DFT results

* reaction Ru(C6H6)(chd)* → Ru(chd)* + C6H6* on Ru(0001) precovered with 7.5 CO per nm², 1.59 nm² cell, chd: 1,3-cyclohexadiene: rev-vdW-DF2 (remark: this method missed its lab check on clean surfaces' barriers; the path may rise further; only an estimate, as no saddle converged) ETS − EIS, with the adsorbed reactant as initial state 0.92 eV
* the reaction CHCCCHCO* → CHCCCH* + CO* on Ir(100): rev-vdW-DF2 (remark: this method missed its lab check) ETS − EIS, with the adsorbed reactant as initial state 0.36 eV